DFT results

crystal & space group & theory & V 3d PDOS per atom integrated over occupied states & vanadium 3d band centre (filled states only, Fermi level at zero) [eV] & Ni 3d PDOS per atom integrated over occupied states & nickel 3d band centre (filled states only, Fermi level at zero) [eV] & Al 3p PDOS per atom integrated over occupied states & aluminum 3p band centre (filled states only, Fermi level at zero) [eV] \\
\hline
AlNi9V2 & No. 123 & DFT (r2SCAN) & 3.9 & -3.03 & 8.8 & -2.49 & 2.5 & -4.55 \\